r2SCAN+rVV10 predicts that InAs (space group P4_2/mnm, tetragonal) has a m*_DOS (electrons) of 0.024 mₑ, a conduction-band effective DOS at room temperature of 9.4e+16 cm⁻³, an energy of the next conduction band above the lowest one of 1.24 eV, a hole effective mass mh* of 0.60 mₑ, a m*_DOS,h of 1.3 mₑ and a VB effective density of states at room temperature of 3.7e+19 cm⁻³. Experiment gives InAs (zincblende, F-43m) a hole mass of 0.41 m_e (300 K).

r²SCAN predicts that Sr4HfO6 (space group R-3c) has a m*_DOS (electrons) of 6.5 mₑ, a conduction-band effective DOS at room temperature of 4.1e+20 cm⁻³, an energy of the next conduction band above the lowest one of 0.33 eV, a hole effective mass mh* of 5.3 mₑ, a m*_DOS,h of 10 mₑ and a VB effective density of states at room temperature of 8.2e+20 cm⁻³.

r2SCAN+rVV10 predicts that AuPS4 (space group P-1) has a m*_DOS (electrons) of 1.4 mₑ, a conduction-band effective DOS at room temperature of 4.2e+19 cm⁻³, an energy of the next conduction band above the lowest one of 0.30 eV, a hole effective mass mh* of 1.4 mₑ, a m*_DOS,h of 1.3 mₑ and a VB effective density of states at room temperature of 3.9e+19 cm⁻³.

r2SCAN+rVV10 gives K2ZrI6 (space group R-3, rhombohedral) a m*_DOS (electrons) of 6.0 mₑ, a conduction-band effective DOS at room temperature of 3.7e+20 cm⁻³, an energy of the next conduction band above the lowest one of 0.00 eV, a hole effective mass mh* of 0.98 mₑ, a m*_DOS,h of 1.1 mₑ and a VB effective density of states at room temperature of 2.9e+19 cm⁻³.

r²SCAN predicts that NaCuTiSe3 (space group P2_1/m, monoclinic) has a m*_DOS (electrons) of 1.3 mₑ, a conduction-band effective DOS at room temperature of 3.8e+19 cm⁻³, an energy of the next conduction band above the lowest one of 0.09 eV, a hole effective mass mh* of 0.82 mₑ, a m*_DOS,h of 1.9 mₑ and a VB effective density of states at room temperature of 6.4e+19 cm⁻³.

r2SCAN+U predicts that Ca2MnSbO6 (space group P-1, triclinic) has a m*_DOS (electrons) of 1.8 mₑ, a conduction-band effective DOS at room temperature of 6.2e+19 cm⁻³, an energy of the next same-spin conduction band above the lowest conduction band of 0.66 eV, an energy offset to the CBM of the other spin channel of 1.33 eV, a hole effective mass mh* of 1.3 mₑ and a m*_DOS,h of 0.95 mₑ.

r2SCAN+U gives MnF3 (space group P321, trigonal) a m*_DOS (electrons) of 2.7 mₑ, a conduction-band effective DOS at room temperature of 1.1e+20 cm⁻³, an energy of the next same-spin conduction band above the lowest conduction band of 0.19 eV, an energy offset to the CBM of the other spin channel of 2.65 eV, a hole effective mass mh* of 2.5 mₑ and a m*_DOS,h of 2.5 mₑ.

r²SCAN predicts that In7GaO12 (space group C2/c, monoclinic) has a m*_DOS (electrons) of 0.21 mₑ, a conduction-band effective DOS at room temperature of 2.4e+18 cm⁻³, an energy of the next conduction band above the lowest one of 3.97 eV, a hole effective mass mh* of 5.5 mₑ, a m*_DOS,h of 10 mₑ and a VB effective density of states at room temperature of 8.2e+20 cm⁻³.

r²SCAN gives NaEuTi2O6 (space group Pmn2_1, orthorhombic) a m*_DOS (electrons) of 9.1 mₑ, a conduction-band effective DOS at room temperature of 6.9e+20 cm⁻³, an energy of the next same-spin conduction band above the lowest conduction band of 0.00 eV, an energy offset to the CBM of the other spin channel of 2.11 eV, a hole effective mass mh* of 7.1 mₑ and a m*_DOS,h of 5.0 mₑ.

r2SCAN+rVV10 predicts that TlYSnBr6 (space group P-31c, trigonal) has a m*_DOS (electrons) of 4.1 mₑ, a conduction-band effective DOS at room temperature of 2.1e+20 cm⁻³, an energy of the next conduction band above the lowest one of 0.00 eV, a hole effective mass mh* of 1.1 mₑ, a m*_DOS,h of 1.0 mₑ and a VB effective density of states at room temperature of 2.6e+19 cm⁻³.

r2SCAN+U+rVV10 predicts that ZnCoCl4 (space group C222_1, orthorhombic) has a m*_DOS (electrons) of 6.2 mₑ, a conduction-band effective DOS at room temperature of 3.9e+20 cm⁻³, an energy of the next same-spin conduction band above the lowest conduction band of 0.04 eV, a hole effective mass mh* of 6.1 mₑ, a m*_DOS,h of 7.5 mₑ and a VB effective density of states at room temperature of 5.1e+20 cm⁻³.

r²SCAN predicts that NpP2O7 (space group Pa-3, cubic) has a m*_DOS (electrons) of 6.6 mₑ, a conduction-band effective DOS at room temperature of 4.3e+20 cm⁻³, an energy of the next same-spin conduction band above the lowest conduction band of 0.00 eV, an energy offset to the CBM of the other spin channel of 0.41 eV, a hole effective mass mh* of 6.5 mₑ and a m*_DOS,h of 5.8 mₑ.

r²SCAN gives K2Mg[B6O7(OH)6]2·4H2O (space group P-1) a m*_DOS (electrons) of 0.59 mₑ, a conduction-band effective DOS at room temperature of 1.1e+19 cm⁻³, an energy of the next conduction band above the lowest one of 1.13 eV, a m*_DOS,h of 23 mₑ, a VB effective density of states at room temperature of 2.7e+21 cm⁻³ and an energy separation between the two highest valence bands of 0.00 eV.

r2SCAN+U+rVV10 gives CsTmMnCl6 (space group P312) a m*_DOS (electrons) of 7.9 mₑ, a conduction-band effective DOS at room temperature of 5.6e+20 cm⁻³, an energy of the next same-spin conduction band above the lowest conduction band of 0.00 eV, an energy offset to the CBM of the other spin channel of 0.13 eV, a hole effective mass mh* of 12 mₑ and a m*_DOS,h of 10 mₑ.

r2SCAN+rVV10 predicts that Sr4AsNTe (space group Cmcm, orthorhombic) has a m*_DOS (electrons) of 0.38 mₑ, a conduction-band effective DOS at room temperature of 5.9e+18 cm⁻³, an energy of the next conduction band above the lowest one of 0.65 eV, a hole effective mass mh* of 0.60 mₑ, a m*_DOS,h of 0.92 mₑ and a VB effective density of states at room temperature of 2.2e+19 cm⁻³.

r2SCAN+rVV10 gives TlSmGeBr6 (space group P312, trigonal) a m*_DOS (electrons) of 4.3 mₑ, a conduction-band effective DOS at room temperature of 2.2e+20 cm⁻³, an energy of the next conduction band above the lowest one of 0.07 eV, a hole effective mass mh* of 1.5 mₑ, a m*_DOS,h of 1.5 mₑ and a VB effective density of states at room temperature of 4.8e+19 cm⁻³.